Calculated properties

Zr₂S₃ in C2/m, no. 12 by r²SCAN → elastic stiffness C44 55.4 GPa, elastic stiffness C55 61.5 GPa, elastic stiffness C66 52.1 GPa, elastic stiffness C15 -25.1 GPa, elastic stiffness C25 22.1 GPa, elastic stiffness C35 -3.6 GPa